Computed values

With r2SCAN+rVV10, we obtain for the band of the antisymmetric Ru-O stretch of O bonded to C and three Ru (mixed with the skeletal bend at Ru bonded to O and 9 Ru; 2 modes per cell) at the reacting site before the step OMe* + H* → MeOH (earlier: MeOH dissociates at a bond to H) on bare Ru(0001) (1.0 nm² cell) (remark: not checked against measurements) a surface-normal component of the infrared intensity per cell of 0.1 km/mol.
With hybrid DFT (HSE06), we obtain for a tantalum interstitial in gallium arsenide (GaAs) (charge +2, spin 3/2, about Td symmetry, nucleus: As with 4 Ga at 2.45 to 2.46 Å, 6.34 Å from the atom with the most spin, mean of 24 alike) (remark: the isotropic part lacks core polarization; in a test radical the isotropic part was over 25% off the all-electron value) a ⁷⁵As A-tensor principal value closest to zero of 1.48 MHz, a ⁷⁵As hyperfine principal component A2 (ordered by magnitude) of 1.59 MHz and a ⁷⁵As A-tensor principal value A3 (ordered by increasing magnitude) of 2.59 MHz.
With r2SCAN+rVV10, we obtain for a Ti atom (in Br3Ti; bonded to 3 Br, and to 3 Ni and Si of the surface) of reacted TiBr4 (split into Br3Ti (on Ni and Si) and Br (on Si)) on clean NiSi(010) surface (indexed in Pnma with b as the shortest axis) (coverage 0.89 per nm²) (remark: the thin slab distorts; the surface is metastable, as it has a lower form; other products may be lower) a distance from Ti to its nearest bonded Br neighbour of 2.42 Å, a largest bonded Ti–Br distance of 2.72 Å, a shortest Ti(adsorbate)–Ni(surface) bond length of 2.41 Å, a d_max(Ti–Ni_surf) of 3.12 Å, a distance from adsorbate Ti to the bonded surface Si atom of 2.45 Å and a height relative to the topmost heavy atom of the surface before adsorption of 1.8 Å.
With binary-encounter-Bethe (BEB) theory on Hartree-Fock orbitals with an ωB97M-V threshold, we obtain for gaseous Sc(NEtMe)2(OH) (name: bis(ethylmethylamido)(hydroxo)scandium) (remark: not checked against measurements) an electron-impact total ionization cross section (TICS) at 50 eV of 24.4 Å², an electron-impact total ionization cross section (TICS) at 70 eV of 26.1 Å², an electron-impact total ionization cross section (TICS) at 100 eV of 25.6 Å², an electron-impact total ionization cross section (TICS) at 200 eV of 20.6 Å², an electron-impact total ionization cross section (TICS) at 500 eV of 12.2 Å² and an electron-impact total ionization cross section (TICS) at 1000 eV of 7.44 Å².
With G0W0@ωB97X-D3(BJ)//ωB97X-D3(BJ), we obtain for gaseous SiHF2 (name: difluorosilyl radical) (remark: not checked against measurements) a vertical ionization energy from occupied level 7 (counted from the HOMO, degenerate levels as one) of 17.1 eV, a vertical ionization energy from occupied level 8 (counted from the HOMO, degenerate levels as one) of 17.2 eV, a vertical ionization energy from occupied level 9 (counted from the HOMO, degenerate levels as one) of 17.9 eV, a vertical ionization energy from occupied level 10 (counted from the HOMO, degenerate levels as one) of 19.8 eV, a vertical ionization energy from occupied level 11 (counted from the HOMO, degenerate levels as one) of 37.6 eV and a vertical ionization energy from occupied level 12 (counted from the HOMO, degenerate levels as one) of 38.1 eV.
Calculations on Sc:HfO₂ in the antipolar Pbca phase, 6.25 cation% Sc, with compensating V_O on 1.56% of O sites (clamped to the polar phase's (111) plane at +3% biaxial strain, in its own lowest orientation, one quasi-random Hf30Sc2O63 cell) with DFT (LDA) (remark: not checked against measurements) yield a pseudocubic short-axis length of 5.029 Å, a middle pseudocubic lattice parameter of 5.058 Å and a longest pseudocubic lattice constant of 5.243 Å.
Calculations on one impact of a neutral 50 eV Xe atom on fluorinated monoclinic HfO2(-111), with 18.3 F per nm² (incident along the normal, aimed at a point 0.1 Å from the highest Hf atom, on a line that passes 0.54 Å from F 1.8 Å above the top and 0.10 Å from Hf at the top, slab at 0 K, depths below the host's highest atom, negative above it) with r2SCAN molecular dynamics (remark: one trajectory, not a mean) yield an instantaneous separation r between the projectile and its nearest neighbour at 1.3 fs of 3.58 Å, an instantaneous separation r between the projectile and its nearest neighbour at 8.9 fs of 2.94 Å, an instantaneous separation r between the projectile and its nearest neighbour at 16.5 fs of 2.32 Å, an instantaneous separation r between the projectile and its nearest neighbour at 24.3 fs of 1.84 Å, an instantaneous separation r between the projectile and its nearest neighbour at 33.9 fs of 1.92 Å and an instantaneous separation r between the projectile and its nearest neighbour at 44.3 fs of 2.20 Å.
With hybrid DFT (HSE06), we obtain for substrate-free 1L 2H-MoS₂ with one Zn adatom a stable defect charge q (EF = midgap) of 0.00 e, an upper end of the range of stable charges of 1 e and a most negative stable charge state of 0.00 e.
Calculations on an O atom (bonded to 2 Ga and 2 Zn at 1.91 to 2.13 Å) in amorphous gallium-zinc oxide (1:1 Ga:Zn) (defect-free, quenched sample 8) with LAK on r2SCAN geometries (remark: such values missed their lab check; a learned potential made the glass) yield a C_Q(¹⁷O) of -3.38 MHz.
With HSE06 on r2SCAN geometries, we obtain for an O atom (bonded to 3 In; 2.96 Å from the defect) at an O vacancy holding one H (charge -1; as H on metal; the missing O was bonded to 4 In; nearest metals In at 2.0 Å, In at 2.0 Å, In at 2.5 Å, In at 2.5 Å and Zn at 3.4 Å) in non-crystalline In–Ga–Zn oxide with [In]:[Ga]:[Zn] = 10:1:1 (remark: such values missed their lab check; a learned potential made the glass; it may ionize in a larger cell; metals trap two of the electrons, and in HSE06 such forms are almost never as stable as charge +1) a C_Q(¹⁷O) of 6.17 MHz.
With transition-state theory on rev-vdW-DF2, we obtain for a single H adatom on monolayer h-BN (remark: the same calculation in r2SCAN+rVV10 missed its lab check on barriers; the prefactor is assumed, and may be tenfold off) a jump rate per path along the easiest diffusion direction at 25 °C of 6.8e+10 s⁻¹ and a jump rate per path along the easiest diffusion direction at 100 °C of 2.1e+11 s⁻¹.
Calculations on the band of the bend of CH bonded to two C and Ru (mixed with the C-C stretch of CH bonded to two C and Ru; the highest in wavenumber of 5 such; 2 modes per cell) at the reacting site before the step O-Ru(C5H5)* + H2O → O-Ru(OH)* + CpH (earlier: RuCp2 binds at O-H and loses Cp as CpH) on (101) surface of α-cristobalite SiO₂ with 4.9 Q³ silanols/nm² (1.6 nm² cell) with DFT (PBEsol) (remark: such values missed their lab check in r2SCAN+rVV10) yield an intensity-weighted average harmonic wavenumber of 1378 cm⁻¹.
With DFT (r2SCAN), we obtain for rhodium incorporated on the zirconium sublattice in HZO (HfZrO₄) (P2₁, No. 4) (an ordered alloy) a nearest-neighbour Rh–O distance, charge state -3 of 2.00 Å, a displacement of Rh from the lattice site in charge state -3 of 0.94 Å, a nearest-neighbour Rh–O distance, charge state -5 of 2.06 Å and a displacement of Rh from the lattice site in charge state -5 of 1.26 Å.
With HSE06-D3(BJ)//r2SCAN+rVV10, we obtain for the reaction Cl* → Cl(g) (desorption of a radical) at a surface Ga atom on GaAs (110) surface, otherwise clean (a neighbouring As bears nothing, 1.35 nm² cell) (remark: not checked against measurements; its electronic state is in doubt) an energy cost of desorption of 2.44 eV.
Calculations on a substitutional nitrogen impurity complexed with a substitutional arsenic impurity in diamond (carbon) (charge +1, spin 1/2, about Cs symmetry, nucleus: C with 4 C at 1.49 to 1.55 Å, 1.49 Å from the atom with the most spin) with PBEsol on HSE06 geometries yield a ¹³C isotropic hyperfine parameter a_iso of -7.29 MHz, an axial component b of the carbon-13 hyperfine tensor (A∥ = a + 2b) of 0.90 MHz and a local spin population from Voronoi analysis of 0.000 electrons.
With DFT (r2SCAN), we obtain for substitutional Si on Mo sites at the (114)[1-10] symmetric tilt grain boundary of C11b-MoSi₂ (substituting on the most open Mo site, one antisite atom per 0.81 nm²) (remark: not checked against measurements) a segregation energy relative to a substitutional site in bulk MoSi₂ (negative = favorable segregation) of -2.36 eV.
Calculations on Be on W's site in WSi2 (I4/mmm) with RPBE on r2SCAN geometries (remark: not checked against measurements; may not be converged with the cell's size) yield a Be impurity formation energy, referenced to bulk Be and bulk W of 3.34 eV.
Calculations on the association complex formed by Hf(CH₃)₂I₂ and Al(CH₃)₃ in the gas phase before they exchange ligands to yield Hf(CH₃)₃I and Al(CH₃)₂I (singlet) with ωB97X-D3(BJ) yield a Mayer bond order (MBO) of the additional C–Al bond linking the reactants of 0.73 and a Hirshfeld charge of the first reactant fragment of -0.10 e.
Calculations on an ordered monolayer of the alcohol C10H5F17O (R-OH → RO* + H*, R = 1H,1H,2H,2H-perfluorodecyl, H* on a surface anion) on bare GaN(10-10) with BEEF-vdW on rev-vdW-DF2 geometries (remark: this kind of calculation missed its lab check) yield a SAM packing density with the lowest energy per adsorbate (2.03 vs 2.43 vs 3.04) of 3.04 molecules/nm².
Calculations on a Ga atom (bonded to 4 O at 1.80 to 1.90 Å) (the higher in coupling of 2 such) in amorphous In-Ga-Zn oxide (In:Ga:Zn = 1:4:1) (defect-free, quenched sample 8) with r2SCAN with semicore states (remark: such values missed their lab check; a learned potential made the glass) yield a ⁷¹Ga C_Q of 27.8 MHz.
Calculations on a Ga atom (with a share of the trapped electrons; neighbours O at 1.87, 1.89 and 1.94 Å; nearest metal Ga at 2.67 Å; 1.43 Å from the defect) at an O vacancy (charge 0; the missing O was bonded to 2 Ga and 1 Zn; nearest metals Ga at 1.4 Å, Ga at 1.7 Å, Zn at 2.1 Å, Ga at 3.5 Å and Ga at 3.8 Å) in amorphous gallium-zinc oxide (2:1 Ga:Zn) with LAK ΔSCF on r2SCAN geometries (remark: not checked against measurements; a learned potential made the glass) yield a Ga 2p binding energy relative to the average for gallium in the defect-free film of -0.34 eV.
With r2SCAN with a full core hole, we obtain for an O atom (neighbours Ga at 1.88 Å (which has 5 O), Ga at 1.90 Å (4 O), Ga at 1.92 Å (4 O)) in amorphous indium-gallium oxide (1:2 In:Ga) (defect-free, quenched sample 4, 1 eV broadening, energy scale calibrated to ZnO's measured peak) (remark: such values missed their lab check; a learned potential made the glass) an O K-edge absorption threshold (taken at a cross-section of 0.25 Mb) of 532.64 eV, an absorption-weighted mean photon energy ⟨E⟩ at the O K edge from 528 to 548 eV of 538.54 eV, an energy position of peak 1 of 4 in the O K-edge X-ray absorption near-edge structure of 535.0 eV, an E_peak (O K-edge XAS, 2nd of 4 peaks) of 537.2 eV, a photon energy at the 3rd of 4 O K-edge absorption maxima of 539.8 eV and a X-ray absorption peak energy Ep (O K edge, 4th of 4 peaks) of 544.5 eV.
Calculations on zinc incorporated on the yttrium sublattice in C-type yttrium oxide (on the Y site with 6 O neighbours at a mean 2.28 Å, net spin 1 μB at charge -2 and 0 μB at charge -3) with DD-r2SCAN (remark: it has rearranged away from the named sites; one charge is never the lowest (negative U); such barriers missed their lab check, and real ones can be far lower) yield an Eb,n (classical, CC diagram, q = -2 before capture) of 0.08 eV and a nonradiative electron capture barrier in the Marcus approximation, charge state -2 before capture of 0.07 eV.
Calculations on non-crystalline In₂O₃ (defect-free, quenched sample 6) with LAK ΔSCF on r2SCAN geometries (remark: such values missed their lab check; a learned potential made the glass) yield a change in the mean O 1s − In 3d binding energy difference relative to crystalline In₂O₃ of -0.11 eV.
With r2SCAN+rVV10, we obtain for Ta(NMe2)5 adsorbed on bare TiN(111), ending in Ti (coverage 0.68 per nm², reacted: split into TaC8H22N4 (on Ti), 2 × H (on Ti) and C2H6N (on Ti), 1 Ta-N and 2 C-H bonds opened and 1 Ta-H bond formed) (remark: this method missed its lab check; the slab's magnetism is unchecked; the slab's magnetism is probably much exaggerated; other products may be lower) an adsorption energy with surface reaction, referenced to the gas-phase molecule (exothermic negative) of -7.49 eV.
Calculations on the gas-phase oxidative addition Rh(Me-amd)(CO) + GeH4 → RhH(Me-amd)(GeH3)(CO) (Me-amd: N,N'-dimethylacetamidinate) with PW6B95-D3(BJ)//ωB97X-D3(BJ) (remark: the same calculation in ωB97M-V missed its lab check on transition metals' reaction enthalpies) yield a ΔHr(T = 298 K) of -144.3 kJ/mol.
Calculations on the polar Pca2₁ phase of HfO₂ with 6.25 cat.% Ca and 6.25 cat.% W (stress-free, one quasi-random Hf28Ca2W2O64 cell, uniform polarization reversal through the tetragonal structure) with r2SCAN+rVV10 yield an average anion displacement relative to the cations of 0.564 Å and a mean effective charge of an anion over its switching displacement of -1.96 e.
Calculations on O₂ adsorption on fluorinated rutile-phase GeO₂(110) (5.6 F_t and 5.6 F_br per nm²) (coverage 0.93 per nm², intact) with ωB97M-V//r2SCAN+rVV10 (remark: not checked against measurements; depends on the slab's thickness) yield an E_ads (negative for stable adsorption) of -0.12 eV.
Calculations on the gas-phase oxidative addition CoCl2 + CH4 → CoH(CH3)Cl2 with PW6B95-D3(BJ)//ωB97X-D3(BJ) (remark: the same calculation in ωB97M-V missed its lab check on transition metals' reaction enthalpies; spin-contaminated; a species has a lower, rearranged form) yield a ΔHr(T = 298 K) of 222.8 kJ/mol.
Calculations on ruthenium incorporated on the zirconium sublattice in zircon (ZrSiO₄) with hybrid DFT (HSE06) yield a nearest-neighbour Ru–O distance, charge state +2 of 1.94 Å, a displacement of Ru from the lattice site in charge state +2 of 0.15 Å, a nearest-neighbour Ru–O distance, charge state +1 of 1.96 Å, a displacement of Ru from the lattice site in charge state +1 of 0.32 Å, a nearest-neighbour Ru–O distance, charge state 0 of 1.98 Å and a displacement of Ru from the lattice site in charge state 0 of 0.38 Å.
With r2SCAN+rVV10, we obtain for V single atom + 21.8° 5/7 tilt GB (N-N bonds) in free-standing h-BN monolayer (where it lands from below) a Bader charge on the V atom of 0.27 e, a site-projected moment of V (Hirshfeld scheme) of 4.42 μ_B, a total spin moment of the cell of 5 μ_B, a shortest V-N distance of 2.22 Å and a shortest V-B distance of 2.44 Å.
Calculations on the etch step CH3F(g) → CH3 (on 1 As) + F (on 1 In) (CH3F breaking its C-F bond) on (110) face of InAs with no preadsorbed species (1.57 nm² cell) with rev-vdW-DF2//r2SCAN+rVV10 (remark: not checked against measurements) yield a reaction barrier measured from the adsorbed initial state of 0.64 eV, a relative TS energy (separated reactants = 0) of 0.29 eV and a back-reaction barrier of 1.40 eV.